Calculated properties

Within r2SCAN meta-GGA, K2Cu2SeTe (P4mm) is found to have a computed smallest direct gap of 0.929 eV.

GaInTe<sub>2</sub> (R3m) was studied in PBE+D3(BJ) (remark: doubtful: the gap is so narrow that the bands may be crossed or inverted), where its computed smallest direct gap equals 0.137 eV.

Al<sub>8</sub>AsP<sub>7</sub> (Pmm2) (-1% uniaxial deformation along [010]) was studied in PBE0@PBE, where its computed smallest direct gap equals 2.893 eV.

thallium gallium telluride (I4/mcm) was studied in WC, where its computed smallest direct gap equals 0.482 eV.

Within revPBE+D3, GeMg<sub>2</sub>O<sub>6</sub>Sn (R3) (-1% uniaxial deformation along [11-20]) is found to have a computed smallest direct gap of 3.195 eV.

AlGa<sub>6</sub>InN<sub>8</sub> (P-42m) ((001) in-plane biaxial strain of -0.5%) was studied in DFT (PBEsol), where its computed smallest direct gap equals 1.544 eV.

Within HSE06@PBE, GeO<sub>6</sub>Si<sub>2</sub> (C222) (at a pressure of 5 GPa) is found to have a computed smallest direct gap of 6.861 eV.

A two-dimensional crystal of BiI<sub>6</sub>Sb was studied in HSE06 hybrid DFT, where its computed smallest direct gap equals 3.099 eV.

S<sub>2</sub>SeSn<sub>4</sub>Te (Pm) was studied in HSEsol, where its computed smallest direct gap equals 1.148 eV.

Within GW (G0W0@PBE), CdHgS<sub>3</sub>Zn (P3m1) ((0001) in-plane biaxial strain of -3.6%) is found to have a computed smallest direct gap of 0.931 eV.

CdZnCl4 (I-4) (-1.5% biaxial strain in the (100) plane, other dimensions held) was studied in DFT (PBEsol), where its computed smallest direct gap equals 3.436 eV.

Mg<sub>2</sub>SSe (P-4m2) ((001) in-plane biaxial strain of -1%) was studied in DFT-LDA, where its computed smallest direct gap equals 2.616 eV.